Computed values

Calculations on a neutral molybdenum vacancy in TaNb2W2Mo in Amm2, no. 38 (24-atom cell) with DFT (LDA) yield a density of states within about 0.4 eV of the Fermi level of 0.816 states/eV per atom.

With DFT (r2SCAN), we obtain for Rh substituting for Nb in rock-salt NbC in Fm-3m (1 in 27) a density of states within about 0.4 eV of the Fermi level of 0.393 states/eV per atom.

With hybrid DFT (HSE06), we obtain for a substitutional copper impurity at the palladium site (8-fold site) in Ti3Pd4 in R-3, no. 148 (1 in 16) a density of states within about 0.4 eV of the Fermi level of 0.563 states/eV per atom.

Calculations on a neutral ruthenium vacancy (site 4 of 4) in Ru6CoCuAl8 in P4/mmm, no. 123 (32-atom cell) with N12 (remark: doubtful) yield a density of states within about 0.4 eV of the Fermi level of 0.569 states/eV per atom.

Calculations on a neutral germanium vacancy in La4Ge3 in I-43d, no. 220 (28-atom cell) with DFT-PBEsol (remark: doubtful) yield a density of states within about 0.4 eV of the Fermi level of 0.763 states/eV per atom.

With WC, we obtain for Sc4AsTe4 in I4/m, no. 87 a density of states within about 0.4 eV of the Fermi level of 0.426 states/eV per atom.

Calculations on a neutral iridium vacancy in Ti2IrGe2 in P4/mnc, no. 128 (40-atom cell) with r2SCAN+SOC yield a density of states within about 0.4 eV of the Fermi level of 0.682 states/eV per atom.

Calculations on Fe8MnSi15 in I4mm, no. 107 with TPSS yield a density of states within about 0.4 eV of the Fermi level of 0.351 states/eV per atom, a spin polarisation near the Fermi level of 14.11 % and a largest spin moment on one atom of 3.245 μB.

Calculations on Pt substituting for Hf (12-fold site) in Hf5Te4 in I4/m (6.67% Pt) with hybrid DFT (HSE06) yield a density of states within about 0.4 eV of the Fermi level of 0.435 states/eV per atom.

With r2SCAN+SOC, we obtain for a substitutional titanium impurity at the tungsten site (site 3 of 4) in Ta2W3 in P4/mmm, no. 123 (1 in 24) a density of states within about 0.4 eV of the Fermi level of 0.657 states/eV per atom.

With DFT (r2SCAN), we obtain for a neutral tantalum antisite on the nickel site in TaNi3 in Pm-3n, no. 223 (32-atom cell) a density of states within about 0.4 eV of the Fermi level of 0.650 states/eV per atom.

With AM05, we obtain for Mn3Si in Fm-3m (remark: doubtful) a density of states within about 0.4 eV of the Fermi level of 0.987 states/eV per atom, a spin polarisation near the Fermi level of 64.10 % and a largest spin moment on one atom of 2.206 μB. Experimentally, it has an ordered moment of 1.72 μB (DO3, for Mn, B site).

With DFT (r2SCAN), we obtain for Mn2Pd3 in I4/mmm, no. 139 (remark: not the ground state) a density of states within about 0.4 eV of the Fermi level of 0.369 states/eV per atom, a spin polarisation near the Fermi level of -31.11 % and a largest spin moment on one atom of 4.217 μB. When Mn2Pd3 (phase not stated) is measured, the ordered moment is 4.3 μB (for Mn, neutron diffraction).

Calculations on a substitutional phosphorus impurity at the germanium site (site 4 of 4) in Sn5Ge7 in P2, no. 3 (1 in 14) with optB88-vdW yield a density of states within about 0.4 eV of the Fermi level of 0.160 states/eV per atom.

With r2SCAN+rVV10, we obtain for a substitutional zirconium impurity at the hafnium site (next to 6 Au and 4 Rh) in Hf2RhAu3 in P4mm, no. 99 (1 in 8) a density of states within about 0.4 eV of the Fermi level of 0.412 states/eV per atom.

With HSEsol, we obtain for Ni6TiSi2Ge2 in Amm2 a density of states within about 0.4 eV of the Fermi level of 0.365 states/eV per atom and an energy of mixing from Ni6TiGe4 and Ni6TiSi4 in the P-6m2 structure of -9.316 meV/atom.